Computed values

formula & experimental value & functional & remark & result \\
\hline
Cu2ZnGeTe4(001) grown on Sb2Se3(100) & - & r2SCAN+rVV10 with HSE06 band edges & this method missed its lab check & valence offset (film less substrate) 0.91 eV; conduction offset (film less substrate) -0.10 eV \\
Si(111) grown on SrCaGe(100) & - & r2SCAN+rVV10 with HSE06 band edges & this method missed its lab check & valence offset (film less substrate) -0.20 eV \\
FeSe2(010) grown on K2PdCl4(001) & - & r2SCAN+rVV10 with HSE06 band edges & - & valence offset (film less substrate) 0.35 eV; conduction offset (film less substrate) -1.14 eV \\
Ba2BiSbO6(10-14) grown on MgRh2O4(110) & - & r2SCAN+rVV10 with HSE06 band edges & this method missed its lab check & valence offset (film less substrate) 0.07 eV; conduction offset (film less substrate) -0.45 eV \\
CrGeTe3(0001) grown on KDyS2(0001) & - & r2SCAN+rVV10 with HSE06 band edges & 4f levels left out; this method missed its lab check & valence offset (film less substrate) -0.17 eV \\
Pbca ZnAs(010) on R3c BiFeO3(11-20) & - & r2SCAN+rVV10 with HSE06 band edges & - & valence offset (film less substrate) 2.20 eV; conduction offset (film less substrate) -0.27 eV \\
BiTaO4(010) grown on BiNbO4(010) & - & r2SCAN+rVV10 with HSE06 band edges & this method missed its lab check & valence offset (film less substrate) 0.04 eV \\
Sb2TeSe2(0001) grown on hexagonal CdS(0001)A & - & r2SCAN+rVV10 with HSE06 band edges & this method missed its lab check & valence offset (film less substrate) 0.54 eV \\
tetragonal PbTiO3(100) grown on Bi2Te2Se(0001) & - & r2SCAN+rVV10 with HSE06 band edges & this method missed its lab check & valence offset (film less substrate) -0.37 eV; conduction offset (film less substrate) 2.23 eV \\
Bi2Te3(0001) grown on Cu3PSe4(010) & - & r2SCAN+rVV10 with HSE06 band edges & - & valence offset (film less substrate) 0.01 eV; conduction offset (film less substrate) -0.98 eV \\
I41/amd GdVO4(100) on Pnma Cd2GeAs4(100) & - & r2SCAN+rVV10 with HSE06 band edges & 4f levels left out & valence offset (film less substrate) -3.48 eV; conduction offset (film less substrate) 0.25 eV \\
cubic GaN(111)A grown on SiC(111)B (F-43m), coincidence cell 3 & the interface of GaN with SiC: valence band offset = 0.48 eV (in size, (0001) face, type II, capacitance-voltage) & HSE06 & not checked against measurements & valence offset (film less substrate) -0.18 eV \\
Fm-3m MnSe(100) on Fd-3m Si(100) & - & r2SCAN+rVV10 with HSE06 band edges & - & valence offset (film less substrate) -0.93 eV; conduction offset (film less substrate) 0.15 eV \\
PrSF(001) grown on cubic C(100) & - & r2SCAN+rVV10 with HSE06 band edges & 4f levels left out & valence offset (film less substrate) -1.45 eV; conduction offset (film less substrate) -4.68 eV \\
Bi2Te3(0001) grown on MoO3(100) & - & r2SCAN+rVV10 with HSE06 band edges & - & valence offset (film less substrate) 2.93 eV; conduction offset (film less substrate) -0.19 eV \\
ZnSnAs2(100) grown on InAs(100), coincidence cell 3 & - & HSE06 & not checked against measurements & valence offset (film less substrate) 0.10 eV \\
MgGeP2(101) grown on MgGeAs2(101), coincidence cell 2 & - & r2SCAN+rVV10 with dielectric-dependent hybrid r2SCAN band edges & this method missed its lab check & valence offset (film less substrate) -0.58 eV; conduction offset (film less substrate) 0.00 eV \\
ZnSb(010) grown on CsS(101) & - & r2SCAN+rVV10 with HSE06 band edges & this method missed its lab check & valence offset (film less substrate) -0.02 eV; conduction offset (film less substrate) -2.14 eV \\
Fm-3m PbSe(110) on F-43m NbFeSb(110) & - & r2SCAN+rVV10 with HSE06 band edges & this method missed its lab check & valence offset (film less substrate) -0.07 eV; conduction offset (film less substrate) -1.17 eV \\
ZnSnP2(100) grown on InP(100), coincidence cell 2 & - & r2SCAN+rVV10 & not checked against measurements & valence offset (film less substrate) 0.19 eV \\
SrZnF4(112) grown on Cd2GeAs4(001) & - & r2SCAN+rVV10 with HSE06 band edges & - & valence offset (film less substrate) -5.69 eV; conduction offset (film less substrate) 1.23 eV \\
Zr3GeO8(101) grown on BeO(11-20) & - & r2SCAN+rVV10 with HSE06 band edges & - & valence offset (film less substrate) 0.06 eV; conduction offset (film less substrate) -3.81 eV \\
ZnTe(110) grown on rhombohedral GeTe(11-20) & - & r2SCAN+rVV10 with HSE06 band edges & this method missed its lab check & valence offset (film less substrate) -0.69 eV \\
GeS(100) grown on BP(100) & - & r2SCAN+rVV10 with HSE06 band edges & - & valence offset (film less substrate) -0.05 eV; conduction offset (film less substrate) -0.31 eV \\
rhombohedral Ga2O3(0001) grown on AlF3(10-11) & - & r2SCAN+rVV10 with HSE06 band edges & - & valence offset (film less substrate) 2.49 eV; conduction offset (film less substrate) -3.62 eV \\
Cu3TaSe4(100) grown on Pb2ZrTiO6(110) [perovskite (100)] & - & r2SCAN+rVV10 with HSE06 band edges & - & valence offset (film less substrate) 0.34 eV; conduction offset (film less substrate) -0.37 eV \\
Ca2GeO4(100) grown on PdSe(110) & - & r2SCAN+rVV10 with HSE06 band edges & - & valence offset (film less substrate) -0.52 eV; conduction offset (film less substrate) 4.04 eV \\
BaO2(001) grown on ZnGa2O4(100) & - & r2SCAN+rVV10 with HSE06 band edges & this method missed its lab check & valence offset (film less substrate) 1.31 eV; conduction offset (film less substrate) 0.75 eV \\
cubic GeTe(100) grown on SiO2(001) (I-42d) & - & r2SCAN+rVV10 with HSE06 band edges & - & valence offset (film less substrate) 5.55 eV; conduction offset (film less substrate) -2.02 eV \\
F-43m SiC(100) on Pnnm OsP2(101) & - & r2SCAN+rVV10 with HSE06 band edges & - & valence offset (film less substrate) -0.67 eV; conduction offset (film less substrate) 0.18 eV \\
BaSrTi2O6(100) [perovskite (110)] grown on Gd2O3(110) & - & r2SCAN+rVV10 with HSE06 band edges & 4f levels left out & valence offset (film less substrate) -0.18 eV; conduction offset (film less substrate) -2.27 eV \\
ZrSiO4(110) grown on SiO2(101) (I-42d) & - & r2SCAN+rVV10 with HSE06 band edges & - & valence offset (film less substrate) 0.74 eV; conduction offset (film less substrate) -0.60 eV \\